Relaxed structures from a DFT study of an extra Cl atom in amorphous Ta4N

They can include metastable forms, forms that only their symmetry keeps from distorting, and reference structures, such as a clean host or a free molecule. Many lattices were held, and may come from another functional. Learned potentials proposed many of the starting structures, and made any amorphous part.

A cell of the glass with one added Cl atom (1 Cl, 20 N and 80 Ta atoms), relaxed in r2SCAN:
101
Lattice="11.1799 0.1747 0.0369 0.1764 11.8456 -0.1034 0.0359 -0.104 11.9278" pbc="T T T"
Ta 8.987 4.382 0.104
Ta 1.728 7.33 0.235
Ta 3.516 4.909 0.272
Ta 4.307 9.589 0.285
Ta 4.984 2.205 0.406
Ta 6.459 11.586 0.602
Ta 7.917 6.718 0.836
Ta 1.986 2.391 0.886
Ta 10.143 9.032 1.159
Ta 8.275 1.865 1.294
Ta 11.1 0.235 1.395
Ta 3.422 0.357 1.535
N 6.024 6.867 1.831
Ta 1.96 9.847 1.766
Ta 5.978 4.629 1.944
Ta 10.329 6.182 1.928
Ta 10.805 3.246 1.992
Ta 6.69 8.931 1.993
N 3.954 5.148 2.445
Ta 4.009 7.417 2.423
Ta 1.84 5.139 2.654
N 6.518 11.018 2.695
Ta 8.646 11.166 2.655
Ta 3.865 3.081 2.924
Ta 4.522 10.26 2.981
Ta 6.067 1.388 3.141
N 1.619 3.133 3.08
Ta 8.453 4.018 3.194
Ta 0.729 7.749 3.182
Ta 1.391 1.111 3.412
Ta 9.051 8.607 3.645
Ta 9.761 1.492 3.846
Ta 7.006 6.535 3.76
Ta 11.339 10.667 3.814
N 2.472 6.794 3.915
Ta 0.098 3.683 4.601
Ta 4.212 5.719 4.717
Ta 9.721 6.244 4.826
Ta 6.531 10.816 4.813
Ta 6.161 3.707 4.948
N 7.888 5.065 5.019
Ta 2.779 8.647 4.96
Ta 3.285 11.836 5.039
N 4.431 10.04 5.072
Ta 5.546 8.24 5.309
Ta 2.71 2.842 5.393
Ta 7.652 1.466 5.457
Ta 1.378 6.022 5.643
Ta 9.235 10.966 5.678
Ta 10.926 8.673 5.909
N 11.306 10.762 5.978
Ta 0.233 0.876 6.101
Ta 9.119 3.784 6.288
Ta 8.111 8.44 6.252
Ta 5.212 1.397 6.5
Ta 6.827 5.93 6.733
Ta 4.172 4.083 7.159
Ta 3.848 7.136 7.249
Ta 4.39 10.302 7.159
Ta 1.027 3.57 7.414
Ta 1.579 10.374 7.473
Ta 7.019 10.881 7.51
N 1.055 5.67 7.641
Ta 10.049 6.193 7.627
N 10.58 2.469 7.655
Ta 8.88 1.389 7.842
Ta 2.82 1.036 7.87
N 8.019 7.232 7.981
Ta 7.05 3.524 8.099
Ta 0.978 7.765 8.214
N 4.97 0.24 8.287
Ta 6.125 8.253 8.612
N 11.07 9.832 8.575
Ta 9.339 8.807 8.816
Ta 0.275 0.874 9.006
Ta 4.867 5.55 9.234
Ta 10.069 3.82 9.342
Cl 8.574 11.508 9.292
Ta 5.112 2.037 9.398
Ta 1.916 5.612 9.517
Ta 7.811 6.084 9.734
Ta 3.293 8.421 9.721
Ta 2.346 2.917 10.007
N 8.096 3.982 10.037
Ta 5.149 10.968 9.974
N 5.32 8.854 10.429
Ta 7.783 1.869 10.531
Ta 0.473 9.527 10.557
N 4.3 3.472 10.698
N 3.448 6.469 10.712
Ta 10.291 6.91 10.862
N 9.571 9.17 10.95
Ta 2.419 11.521 10.883
N 11.323 11.798 10.855
Ta 6.283 4.16 11.134
Ta 7.413 8.95 11.174
Ta 10.726 2.027 11.39
N 2.343 9.282 11.507
Ta 5.371 6.957 11.686
Ta 9.258 11.232 11.679
Ta 0.646 4.527 11.781

A cell of the glass after its guest was taken out (20 N and 80 Ta atoms), relaxed in r2SCAN:
100
Lattice="11.1799 0.1747 0.0369 0.1764 11.8456 -0.1034 0.0359 -0.104 11.9278" pbc="T T T"
Ta 8.965 4.389 0.094
Ta 1.723 7.329 0.227
Ta 3.502 4.907 0.273
Ta 4.351 9.59 0.298
Ta 4.963 2.162 0.387
Ta 6.526 11.569 0.646
Ta 7.916 6.736 0.785
Ta 1.958 2.383 0.897
Ta 10.13 9.093 1.12
Ta 8.271 1.816 1.222
Ta 11.041 0.186 1.325
Ta 3.415 0.333 1.579
N 6.042 6.829 1.816
Ta 1.962 9.858 1.76
Ta 5.982 4.596 1.942
Ta 10.321 6.206 1.907
Ta 10.784 3.251 1.993
Ta 6.692 8.895 2.028
N 3.951 5.117 2.445
Ta 4.012 7.393 2.413
Ta 8.655 11.147 2.63
Ta 1.827 5.128 2.654
N 6.535 11.019 2.755
Ta 3.859 3.045 2.939
Ta 4.577 10.246 2.992
N 1.597 3.132 3.103
Ta 6.125 1.414 3.152
Ta 8.432 3.962 3.227
Ta 0.73 7.756 3.167
Ta 1.345 1.111 3.416
Ta 9.048 8.608 3.642
Ta 7.041 6.488 3.741
Ta 9.726 1.446 3.822
Ta 11.322 10.682 3.824
N 2.464 6.786 3.91
Ta 11.246 3.817 4.668
Ta 4.204 5.711 4.714
Ta 9.744 6.226 4.817
Ta 2.8 8.668 4.931
Ta 6.584 10.818 4.879
Ta 6.165 3.693 4.986
N 7.907 5.041 5.048
Ta 3.281 11.8 5.017
N 4.499 10.032 5.075
Ta 5.552 8.19 5.208
Ta 2.671 2.84 5.401
Ta 7.691 1.463 5.555
Ta 1.38 6.017 5.649
Ta 9.215 10.96 5.817
Ta 10.914 8.648 5.886
N 11.3 10.747 5.974
Ta 0.168 0.885 6.116
Ta 9.113 3.733 6.346
Ta 8.085 8.465 6.251
Ta 5.185 1.387 6.48
Ta 6.838 5.938 6.741
Ta 4.476 10.298 7.141
Ta 4.151 4.09 7.158
Ta 3.847 7.183 7.229
Ta 0.985 3.543 7.449
Ta 1.633 10.334 7.4
N 1.075 5.669 7.639
Ta 10.043 6.259 7.638
N 10.537 2.407 7.71
Ta 7.125 11.069 7.839
Ta 2.806 1.014 7.854
N 8.031 7.29 7.994
Ta 8.915 1.194 8.061
Ta 7.02 3.53 8.101
Ta 0.949 7.779 8.241
N 4.931 0.24 8.26
Ta 6.138 8.294 8.613
N 11.148 9.937 8.586
Ta 9.321 9.069 8.746
Ta 0.256 0.708 9.037
Ta 4.879 5.597 9.188
Ta 10.018 3.792 9.326
Ta 5.067 2.024 9.374
Ta 1.92 5.623 9.521
Ta 7.792 6.109 9.716
Ta 3.323 8.44 9.719
Ta 2.327 2.907 10.029
N 8.062 4.013 10.035
Ta 5.205 11.014 9.994
N 5.357 8.881 10.439
Ta 7.688 1.871 10.479
Ta 0.52 9.519 10.58
N 4.272 3.465 10.687
N 3.463 6.474 10.701
Ta 10.281 6.967 10.841
N 9.608 9.181 10.877
Ta 2.456 11.577 10.94
N 11.344 11.782 10.894
Ta 6.242 4.163 11.117
Ta 7.461 8.974 11.162
Ta 9.189 11.337 11.156
Ta 10.681 2.023 11.367
N 2.386 9.297 11.513
Ta 5.375 6.952 11.677
Ta 0.625 4.523 11.77

A cell of the glass with one added Cl atom (1 Cl, 20 N and 80 Ta atoms), relaxed in r2SCAN:
101
Lattice="11.1799 0.1747 0.0369 0.1764 11.8456 -0.1034 0.0359 -0.104 11.9278" pbc="T T T"
Ta 8.965 4.329 0.063
Ta 3.546 4.911 0.224
Ta 1.804 7.342 0.165
Ta 4.392 9.697 0.218
Ta 4.963 2.11 0.374
Ta 7.966 6.701 0.761
Ta 6.502 11.564 0.766
Ta 2 2.4 0.868
Ta 10.172 9.038 1.111
Ta 8.299 1.837 1.321
Ta 11.136 0.233 1.415
Ta 3.402 0.351 1.678
Ta 2.027 9.82 1.733
N 6.08 6.838 1.768
Ta 6.006 4.601 1.89
Ta 10.355 6.203 1.872
Ta 10.813 3.279 1.985
Ta 6.763 8.891 1.978
N 3.985 5.14 2.396
Ta 4.062 7.392 2.366
Ta 1.867 5.146 2.607
Ta 8.719 11.15 2.649
N 6.598 10.983 2.793
Ta 3.877 3.088 2.913
Ta 4.617 10.214 2.959
N 1.613 3.16 3.054
Ta 0.77 7.75 3.141
Ta 6.078 1.404 3.184
Ta 8.45 3.968 3.18
Ta 1.365 1.159 3.431
Ta 9.102 8.59 3.617
Ta 7.054 6.494 3.706
Ta 0.221 10.482 3.788
Ta 9.796 1.461 3.856
N 2.513 6.791 3.871
Ta 0.133 3.685 4.631
Ta 4.235 5.712 4.692
Ta 9.791 6.214 4.757
Ta 6.178 3.704 4.927
Ta 2.825 8.647 4.889
Ta 6.601 10.801 4.865
N 7.931 5.054 4.996
N 4.512 10.007 5.039
Ta 3.289 11.77 4.96
Ta 5.587 8.178 5.23
Ta 2.736 2.822 5.387
Ta 7.692 1.471 5.465
Ta 1.435 6.007 5.617
Ta 9.281 10.951 5.683
Ta 10.966 8.64 5.919
N 11.324 10.745 6.046
Ta 0.248 0.878 6.096
Ta 8.129 8.445 6.201
Ta 9.111 3.755 6.264
Ta 5.208 1.397 6.418
Ta 6.834 5.915 6.712
Ta 4.208 4.083 7.124
Ta 4.449 10.279 7.103
Ta 3.864 7.17 7.219
Ta 1.036 3.529 7.432
Ta 1.642 10.309 7.419
N 1.114 5.645 7.609
Ta 10.131 6.081 7.561
Ta 7.036 11.097 7.565
N 10.596 2.392 7.689
Ta 2.822 0.991 7.8
Ta 8.853 1.366 7.865
N 8.096 7.171 7.906
Ta 7.05 3.493 8.104
N 4.916 0.227 8.189
Ta 0.978 7.748 8.263
Ta 6.195 8.273 8.556
Ta 9.38 8.614 8.773
Cl 9.5 11.069 8.817
Ta 0.323 0.775 9.018
Ta 4.918 5.572 9.185
Ta 5.023 2.027 9.304
Ta 10.034 3.755 9.32
Ta 1.971 5.622 9.498
Ta 7.83 6.064 9.694
Ta 3.399 8.478 9.696
Ta 5.562 11.024 9.938
Ta 2.338 2.869 10.019
N 8.087 3.916 10.017
N 5.429 8.876 10.408
Ta 7.566 1.616 10.541
Ta 0.556 9.526 10.589
N 4.294 3.448 10.663
N 3.514 6.488 10.671
Ta 10.318 6.908 10.806
N 7.406 11.158 10.816
N 9.694 9.154 10.88
N 0.268 11.601 10.874
Ta 2.465 11.709 10.921
Ta 6.278 4.075 11.084
Ta 7.545 8.969 11.088
Ta 10.737 2.014 11.385
N 2.441 9.368 11.444
Ta 9.351 11.289 11.482
Ta 5.432 6.981 11.633
Ta 0.657 4.513 11.731

A cell of the glass after its guest was taken out (20 N and 80 Ta atoms), relaxed in r2SCAN:
100
Lattice="11.1799 0.1747 0.0369 0.1764 11.8456 -0.1034 0.0359 -0.104 11.9278" pbc="T T T"
Ta 8.943 4.333 0.059
Ta 3.545 4.926 0.25
Ta 1.772 7.341 0.182
Ta 4.389 9.635 0.276
Ta 4.941 2.106 0.36
Ta 7.973 6.728 0.721
Ta 6.53 11.547 0.731
Ta 2.001 2.403 0.869
Ta 10.141 9.098 1.068
Ta 11.084 0.189 1.311
Ta 8.301 1.814 1.272
Ta 3.415 0.332 1.664
Ta 2.014 9.845 1.735
N 6.101 6.826 1.763
Ta 6.023 4.589 1.887
Ta 10.349 6.221 1.868
Ta 10.815 3.27 1.979
Ta 6.766 8.894 1.982
N 3.993 5.114 2.416
Ta 4.067 7.383 2.375
Ta 1.864 5.135 2.624
Ta 8.707 11.131 2.701
N 6.599 10.976 2.826
Ta 3.892 3.05 2.922
Ta 4.643 10.216 2.987
N 1.62 3.146 3.082
Ta 0.772 7.758 3.132
Ta 6.137 1.393 3.189
Ta 8.451 3.938 3.202
Ta 1.341 1.135 3.406
Ta 9.105 8.588 3.607
Ta 7.072 6.474 3.698
Ta 9.766 1.443 3.829
Ta 0.207 10.498 3.779
N 2.508 6.786 3.877
Ta 0.096 3.656 4.632
Ta 4.245 5.699 4.691
Ta 9.781 6.201 4.772
Ta 2.832 8.643 4.904
Ta 6.625 10.782 4.929
Ta 6.221 3.666 4.953
N 7.946 5.023 5.019
Ta 3.294 11.759 4.959
N 4.527 10.002 5.068
Ta 5.58 8.149 5.201
Ta 2.683 2.817 5.363
Ta 7.756 1.415 5.585
Ta 1.421 6.013 5.627
Ta 9.287 10.917 5.845
Ta 10.977 8.63 5.9
N 0.235 10.55 5.935
Ta 0.177 0.874 6.116
Ta 8.126 8.428 6.187
Ta 9.136 3.704 6.348
Ta 5.207 1.363 6.409
Ta 6.883 5.902 6.723
Ta 4.232 4.062 7.096
Ta 4.487 10.276 7.129
Ta 3.864 7.154 7.211
Ta 1.042 3.53 7.435
Ta 1.597 10.332 7.496
N 1.102 5.652 7.618
Ta 10.094 6.164 7.584
N 10.606 2.402 7.708
Ta 2.835 0.989 7.778
Ta 7.175 11.133 7.805
N 8.089 7.26 7.945
Ta 9.042 1.135 8.111
Ta 7.102 3.434 8.132
N 4.949 0.25 8.197
Ta 0.967 7.759 8.249
Ta 6.155 8.27 8.559
Ta 9.386 8.887 8.699
Ta 0.38 0.735 9.056
Ta 4.918 5.558 9.178
Ta 4.979 2.101 9.262
Ta 10.046 3.768 9.314
Ta 1.949 5.633 9.512
Ta 7.828 6.096 9.682
Ta 3.371 8.489 9.686
Ta 5.282 11.091 9.946
Ta 2.346 2.916 10.028
N 8.083 3.938 10.016
N 5.388 8.894 10.404
Ta 7.492 1.569 10.543
Ta 0.563 9.543 10.559
N 4.291 3.492 10.661
N 3.515 6.483 10.669
N 7.282 11.194 10.677
Ta 10.319 6.963 10.776
N 9.677 9.184 10.828
Ta 9.372 11.334 10.904
N 0.337 11.634 10.861
Ta 2.531 11.644 10.921
Ta 7.508 9.072 11.027
Ta 6.274 4.09 11.078
Ta 10.679 2.023 11.356
N 2.438 9.32 11.474
Ta 5.437 6.975 11.628
Ta 0.647 4.519 11.748

A cell of the glass with one added Cl atom (1 Cl, 20 N and 80 Ta atoms), relaxed in r2SCAN:
101
Lattice="11.5789 -0.1724 -0.1049 -0.1708 11.8769 -0.0266 -0.1049 -0.0261 11.5156" pbc="T T T"
Ta 4.152 2.647 0.025
Ta 2.832 9.233 0.035
Ta 8.409 9.443 0.071
Ta 6.683 1.181 0.187
Ta 4.136 11.66 0.153
Ta 11.361 5.185 0.32
Ta -0.066 8.659 0.51
Ta 9.561 2.468 0.604
Ta 1.29 2.459 0.927
N 7.817 5.507 0.947
Ta 6.515 3.804 1.156
Ta 5.399 8.608 1.169
Ta 1.293 11.37 1.167
Ta 2.474 6.539 1.365
Ta 9.141 7.059 1.391
Cl 8.935 11.592 1.42
N 3.204 2.583 1.907
N 1.212 5.016 1.935
N 3.43 8.542 1.978
Ta 6.543 11.009 2.062
Ta 6.443 6.257 2.377
Ta 10.346 9.719 2.382
Ta 11.043 0.969 2.549
Ta 9.033 4.494 2.506
Ta 5.047 1.616 2.612
Ta 8.004 1.832 2.686
Ta 1.546 8.819 2.903
Ta 3.546 10.733 2.878
Ta 3.723 4.356 2.956
Ta -0.106 6.62 3.076
Ta 0.093 3.768 3.242
Ta 7.577 8.65 3.155
N 9.782 7.914 3.294
Ta 2.245 1.682 3.583
N 5.263 11.602 3.622
Ta 4.13 7.539 3.714
N 5.229 5.69 4
Ta 0.665 11.241 4.118
Ta 6.443 3.812 4.189
Ta 9.141 11.424 4.304
N 0.787 5.263 4.505
Ta 8.896 6.539 4.563
Ta 5.592 9.781 4.649
N 2.844 0.045 4.835
Ta 11.186 8.509 4.885
Ta 6.687 0.704 4.955
Ta 8.96 2.839 5.04
Ta 1.868 6.857 5.329
Ta 4.274 2.178 5.399
Ta 11.251 1.583 5.524
Ta 1.98 3.802 5.511
Ta 6.435 6.919 5.5
Ta 2.586 9.856 5.529
Ta 10.785 4.898 5.795
Ta 4.372 5.041 5.843
Ta 8.113 9.493 6.04
N 6.457 4.991 6.425
N 8.167 7.387 6.592
Ta 11.143 10.555 6.624
Ta 2.09 0.735 6.78
Ta 4.345 8.022 6.843
Ta 8.745 0.445 6.879
N 6.265 0.836 7.033
Ta 6.549 2.948 7.048
N 0.866 5.238 7.122
Ta 10.082 7.82 7.292
Ta 6.018 10.671 7.3
Ta 8.321 5.437 7.407
N 1.613 10.499 7.484
Ta 1.502 8.397 7.688
Ta 9.424 2.996 7.911
Ta 0.816 3.173 7.898
Ta 2.632 5.704 8.034
Ta 3.708 3.1 8.249
Ta 11.104 0.584 8.384
N 3.405 0.841 8.361
Ta 5.542 5.624 8.379
Ta 7.065 8.108 8.381
N 5.152 9.181 8.526
Ta 9.064 10.151 8.74
Ta 3.412 10.525 8.693
Ta 11.078 5.273 8.757
N -0.089 7.603 8.852
Ta 5.352 0.937 9.057
Ta 0.478 10.169 9.629
Ta 8.396 0.815 9.671
Ta 4.192 7.753 9.735
Ta 6.628 3.345 9.806
Ta 2.026 1.145 9.994
N 8.796 2.798 9.99
Ta 9.631 7.383 10.019
Ta 11.051 2.67 10.122
Ta 1.941 4.208 10.346
Ta 1.295 7.091 10.337
Ta 5.968 10.228 10.309
N 10.179 9.502 10.43
N 2.248 11.028 10.537
Ta 8.797 4.78 10.761
Ta 6.746 6.682 10.862
Ta 4.356 5.31 11.049
Ta 10.537 11.641 11.085

A cell of the glass with one added Cl atom (1 Cl, 20 N and 80 Ta atoms), relaxed in r2SCAN:
101
Lattice="11.5789 -0.1724 -0.1049 -0.1708 11.8769 -0.0266 -0.1049 -0.0261 11.5156" pbc="T T T"
Ta 4.137 2.641 0
Ta 2.791 9.227 -0.026
Ta 8.407 9.434 0.06
Ta 4.148 11.651 0.078
Ta 6.757 1.111 0.242
Ta 11.32 5.204 0.295
Ta -0.082 8.68 0.476
Ta 9.494 2.483 0.597
Ta 1.226 2.471 0.893
N 7.803 5.519 0.957
Ta 5.427 8.631 1.147
Ta 1.284 11.417 1.114
Ta 6.512 3.812 1.163
Ta 2.457 6.549 1.34
Ta 9.143 7.078 1.35
N 3.201 2.608 1.86
N 1.152 5.069 1.907
N 3.405 8.519 1.915
Ta 6.701 11.008 2.063
Ta 10.25 9.939 2.247
Ta 6.479 6.314 2.4
Ta 10.914 0.973 2.49
Ta 9.033 4.525 2.522
Ta 5.053 1.601 2.561
Ta 8.028 1.786 2.672
Ta 3.665 10.594 2.65
Ta 3.842 4.389 2.847
Ta 1.511 8.867 2.852
Ta 11.453 6.467 2.952
Ta 0.076 3.77 3.208
N 9.822 7.961 3.162
Ta 7.716 8.75 3.196
Ta 2.168 1.851 3.48
N 5.293 11.564 3.543
Ta 4.082 7.52 3.677
N 5.229 5.742 3.996
Ta 0.595 11.287 4.076
Ta 6.454 3.872 4.21
Ta 9.146 11.453 4.258
N 0.745 5.277 4.474
Ta 8.893 6.611 4.534
Ta 5.536 9.782 4.674
Ta 11.047 8.626 4.776
Cl 3.158 0.162 4.899
Ta 6.654 0.758 4.922
Ta 8.928 2.855 5.004
Ta 4.264 2.322 5.389
Ta 1.81 6.869 5.362
Ta 11.213 1.607 5.54
Ta 1.926 3.852 5.512
Ta 6.419 6.95 5.479
Ta 2.482 9.689 5.502
Ta 10.743 4.896 5.758
Ta 4.332 5.112 5.831
Ta 8.117 9.506 5.994
N 6.423 5.007 6.399
N 4.353 10.152 6.404
N 8.158 7.399 6.564
Ta 11.106 10.584 6.629
Ta 8.715 0.472 6.858
Ta 4.347 8.006 6.887
Ta 1.96 0.845 6.977
N 6.293 0.86 7.025
Ta 6.535 2.959 7.057
N 0.84 5.267 7.075
Ta 10.075 7.808 7.245
Ta 8.307 5.442 7.35
Ta 6.102 10.716 7.404
N 1.584 10.514 7.475
Ta 1.484 8.407 7.747
Ta 9.385 3.003 7.905
Ta 0.781 3.201 7.917
Ta 2.6 5.713 8.028
Ta 3.699 3.136 8.275
Ta 11.047 0.593 8.431
N 3.439 0.853 8.359
Ta 5.54 5.622 8.369
Ta 7.065 8.075 8.354
N 5.209 9.165 8.607
Ta 3.436 10.52 8.576
Ta 11.045 5.261 8.727
Ta 9.04 10.155 8.72
N -0.129 7.576 8.82
Ta 5.336 0.952 9.137
Ta 8.351 0.814 9.646
Ta 0.45 10.243 9.631
Ta 4.188 7.738 9.738
Ta 6.591 3.345 9.822
Ta 2.004 1.185 10.008
N 8.738 2.814 9.982
Ta 9.62 7.384 9.981
Ta 10.989 2.688 10.132
Ta 1.912 4.234 10.336
Ta 1.255 7.094 10.314
Ta 6.006 10.215 10.341
N 10.167 9.497 10.39
N 2.248 11.049 10.521
Ta 8.751 4.802 10.746
Ta 6.716 6.706 10.903
Ta 4.34 5.296 11.07
Ta 10.397 11.628 11.188

A cell of the glass after its guest was taken out (20 N and 80 Ta atoms), relaxed in r2SCAN:
100
Lattice="11.5789 -0.1724 -0.1049 -0.1708 11.8769 -0.0266 -0.1049 -0.0261 11.5156" pbc="T T T"
Ta 4.15 2.625 0.02
Ta 2.789 9.234 -0.016
Ta 8.403 9.447 0.074
Ta 4.137 11.663 0.102
Ta 6.762 1.084 0.257
Ta 11.334 5.201 0.285
Ta -0.093 8.681 0.474
Ta 9.479 2.478 0.587
Ta 1.274 2.464 0.901
N 7.806 5.507 0.961
Ta 1.267 11.403 1.101
Ta 6.513 3.797 1.172
Ta 5.417 8.643 1.167
Ta 2.459 6.555 1.34
Ta 9.13 7.079 1.354
N 3.189 2.566 1.888
N 1.172 5.061 1.909
N 3.409 8.547 1.927
Ta 6.65 11.021 2.112
Ta 10.229 9.925 2.255
Ta 6.465 6.294 2.397
Ta 10.93 0.974 2.484
Ta 9.047 4.522 2.526
Ta 5.012 1.589 2.618
Ta 8.03 1.773 2.685
Ta 3.585 10.655 2.735
Ta 1.501 8.85 2.85
Ta 3.8 4.374 2.863
Ta 11.441 6.461 2.95
Ta 0.104 3.762 3.214
N 9.804 7.974 3.175
Ta 7.661 8.739 3.196
Ta 2.206 1.766 3.569
N 5.225 11.601 3.633
Ta 4.102 7.539 3.675
N 5.219 5.721 3.989
Ta 0.643 11.279 4.043
Ta 6.43 3.846 4.226
Ta 9.138 11.464 4.253
N 0.766 5.29 4.473
Ta 8.889 6.613 4.522
Ta 5.492 9.825 4.708
Ta 11.087 8.611 4.785
Ta 6.658 0.793 4.95
Ta 8.952 2.846 4.997
Ta 1.838 6.895 5.31
Ta 4.214 2.275 5.386
Ta 11.255 1.587 5.506
Ta 1.939 3.852 5.513
Ta 6.411 6.95 5.483
Ta 2.495 9.817 5.472
Ta 10.755 4.905 5.747
Ta 4.336 5.115 5.829
Ta 8.123 9.506 5.982
N 6.425 4.993 6.392
N 4.325 10.26 6.417
N 8.153 7.403 6.555
Ta 11.106 10.589 6.591
Ta 8.735 0.471 6.85
Ta 2.026 0.818 6.82
Ta 4.337 8.027 6.882
N 6.366 0.846 7.078
Ta 6.55 2.944 7.08
N 0.834 5.233 7.09
Ta 10.074 7.803 7.236
Ta 8.31 5.437 7.332
Ta 6.125 10.722 7.429
N 1.565 10.542 7.463
Ta 1.461 8.431 7.676
Ta 9.402 3.002 7.895
Ta 0.797 3.16 7.904
Ta 2.599 5.716 8.014
N 3.444 0.859 8.289
Ta 3.722 3.148 8.287
Ta 7.058 8.075 8.349
Ta 11.066 0.573 8.417
Ta 5.543 5.629 8.367
Ta 3.431 10.538 8.538
N 5.193 9.171 8.6
Ta 11.055 5.253 8.72
Ta 9.033 10.154 8.714
N -0.119 7.59 8.807
Ta 5.313 0.959 9.166
Ta 8.336 0.821 9.625
Ta 0.452 10.225 9.623
Ta 4.189 7.738 9.738
Ta 6.598 3.339 9.834
Ta 2.025 1.172 9.985
N 8.752 2.815 9.968
Ta 9.623 7.386 9.976
Ta 11 2.666 10.128
Ta 1.918 4.218 10.336
Ta 1.26 7.103 10.296
Ta 5.99 10.218 10.35
N 10.154 9.495 10.387
N 2.24 11.046 10.526
Ta 8.763 4.799 10.745
Ta 6.713 6.703 10.908
Ta 4.343 5.286 11.076
Ta 10.384 11.63 11.172

A cell of the glass with one added Cl atom (1 Cl, 20 N and 80 Ta atoms), relaxed in r2SCAN:
101
Lattice="11.2213 0.068 -0.0303 0.0687 11.5774 -0.05 -0.0259 -0.0504 12.1543" pbc="T T T"
N 8.652 0.755 0.239
Ta 4.778 2.239 0.164
Ta 4.281 9.636 0.166
N 9.588 3.334 0.449
Ta 3.949 5.014 0.58
Ta 8.465 8.68 0.626
N 6.32 9.179 0.629
Ta 6.056 6.978 0.65
N 0.461 11.395 0.676
N 2.902 1.657 1.043
Ta 8.982 5.447 0.968
Ta 6.924 11.456 0.977
N 6.602 2.104 1.212
Ta 3.133 7.499 1.18
Ta 11.172 7.774 1.46
Ta 1.743 9.943 1.634
Ta 11.175 3.886 1.842
Ta 6.315 4.207 1.819
Ta 8.706 2.086 1.914
Ta 3.793 0.121 2.229
Ta 1.065 1.327 2.153
N 9.341 7.222 2.199
N 8.277 10.158 2.209
Ta 10.337 10.844 2.296
Ta 3.234 3.285 2.466
N 1.784 8.085 2.633
Ta 5.972 9.136 2.704
N 5.87 11.278 2.855
Ta 7.555 6.507 2.984
Ta 5.863 1.845 3.239
Ta 1.874 6 3.192
Ta 4.763 6.358 3.169
Ta 8.825 8.742 3.731
Ta 7.894 11.582 3.833
Ta 10.315 5.906 3.853
N 6.387 5.111 4.001
Ta 3.342 8.704 4.003
Ta 0.454 8.549 4.13
Ta 10.33 1.786 4.199
Ta 8.052 3.657 4.16
N 10.272 3.898 4.388
Ta 1.705 11.133 4.382
Ta 1.278 3.728 4.569
Ta 3.201 1.703 4.688
Ta 4.846 3.976 4.816
Ta 5.125 11.018 4.841
N 4.76 7.455 5.078
Ta 10.171 10.741 5.262
Ta 6.704 6.891 5.599
N 3.36 10.055 5.623
Ta 3.501 6 5.854
Ta 7.49 9.591 6.142
Ta 0.866 6.441 6.255
Ta 9.905 8.18 6.334
Ta 5.535 1.8 6.359
Cl 8.205 4.806 6.42
Ta 8.436 1.182 6.455
Ta 0.427 1.103 6.688
Ta 10.622 3.783 6.674
Ta 4.612 8.746 6.735
Ta 1.42 9.504 6.658
Ta 2.619 3.331 7.045
Ta 3.28 0.071 7.105
N 8.069 7.59 7.276
Ta 5.162 4.397 7.697
Ta 9.831 10.697 8.029
N 2.053 1.44 8.081
Ta 6.266 11.073 8.074
Ta 2.914 7.082 8.214
Ta 9.544 6.154 8.253
Ta 6.371 6.964 8.376
N 8.079 0.48 8.511
Ta 7.894 4.121 8.772
N 10.314 4.051 8.752
Ta 0.291 8.334 8.788
N 4.803 8.202 8.925
Ta 9.579 1.893 9.017
Ta 6.578 2.006 9.116
Ta 0.881 5.496 9.11
Ta 8.595 8.631 9.208
Ta 1.079 11.497 9.213
Ta 0.914 2.758 9.281
Ta 3.56 9.865 9.331
Ta 3.749 1.776 9.368
Ta 3.284 4.441 9.785
N 10.263 0.038 10.093
Ta 8.253 11.313 10.486
Ta 4.263 6.966 10.649
Ta 6.301 9.063 10.591
Ta 7.797 6.296 10.747
Ta 5.205 0.005 10.766
Ta 5.832 4.507 10.755
Ta 10.168 4.267 10.852
Ta 10.361 7.154 10.948
Ta 1.784 8.395 11.082
Ta 10.771 9.957 11.432
Ta 7.75 2.586 11.579
Ta 2.268 0.133 11.718
Ta 10.611 1.437 11.713
Ta 1.848 2.979 11.895
Ta 1.216 5.573 12.062
